Calculated properties

- In2S3 (space group Pbam), Se substituting for S (site 2 of 3), 1 in 24: HSE06+D3(BJ) (remark: doubtful: it includes the strain energy of another functional's geometry) substitutional energy 0.27 eV
- CaNiGa4 (space group Pmma), (001) face, 13.6 Å thick film: DFT-PBEsol electron work function 3.26 eV
- Mo7Ag (space group C2/m), neutral Mo vacancy (site 2 of 4), 32-atom cell, Ag-rich: WC (remark: doubtful: it includes the strain energy of another functional's geometry) E_form 2.57 eV
- Y2SnC (space group P6_3/mmc), (11-20) face, 9.0 Å thick film: DFT (r2SCAN) mean nearest-neighbour (NN) spacing 2.533 angstrom, film thickness (nucleus to nucleus) 7.114 angstrom, min. internuclear distance 2.316 angstrom
- Ti3SiN2 (space group P6_3/mmc), neutral titanium monovacancy (V_Ti) (3-fold site), 48-atom cell, μi = μi(pure element): r2SCAN+rVV10 E_form 3.07 eV
- Hf4Pd2Ag3Au3 (space group I4mm): DFT (r2SCAN) volume per atom 17.9 Å³ per atom
- Mg4In3Ga2 (space group C2/m), (100) face, 9.2 Å thick film: DFT (r2SCAN) mean nearest-neighbour (NN) spacing 2.907 angstrom, film thickness (nucleus to nucleus) 7.940 angstrom, min. internuclear distance 2.646 angstrom
- Ba2GeO2Te2 (space group P21/m), (010) surface, 9.6 Å film: HSE03 calculated minimum direct band gap 1.993 eV